Calculations on PbSb2O6 in C2/m with evGW0@r²SCAN yield a calculated minimum direct energy gap of 4.500 eV.
Calculations on H2HgNCl in Pmma, no. 51 (uniaxial [010] strain of -0.5%) with r²SCAN+D3(BJ) yield a calculated minimum direct energy gap of 3.089 eV.
With DD-r²SCANH, we obtain for CsCaCO3F in P-6m2, no. 187 a calculated minimum direct energy gap of 8.497 eV.
Experimentally, unstrained TiO2 (brookite, Pbca) has a band gap of 3.2 eV (direct). Calculations on brookite titanium(IV) oxide (+1.6% axial strain along [001] at fixed cross-section) with M05-2X yield a calculated minimum direct energy gap of 7.376 eV.
Calculations on 1T-platinum disulphide with GW (G0W0 from HSE06) yield a calculated minimum direct energy gap of 1.793 eV.
With HSE06 hybrid DFT, we obtain for PtPdSe4 in P21/c (+4.5% biaxial strain in the (001) plane, other dimensions held) a calculated minimum direct energy gap of 1.418 eV.
With HSE06 hybrid DFT, we obtain for AgVF6 in C2/m, no. 12 (uniaxial [010] strain of +1%) a calculated minimum direct energy gap of 2.120 eV.
With GGA-PBEsol, we obtain for K2CaMgP2 in P-4m2, no. 115 a calculated minimum direct energy gap of 1.704 eV.
With HSE06+D3(BJ), we obtain for AsPO2F6 in P-1, no. 2 (at 2 GPa) a calculated minimum direct energy gap of 7.484 eV.
With M06, we obtain for Pb3SeTe2 in Immm, no. 71 a calculated minimum direct energy gap of 1.385 eV.
Calculations on Rb2ZnCl4 (rubidium zinc chloride) in I4/mmm, no. 139 with GGA-PBEsol yield a calculated minimum direct energy gap of 3.672 eV.
With AM05, we obtain for CsCu2Cl2I in P21/m, no. 11 a calculated minimum direct energy gap of 2.093 eV.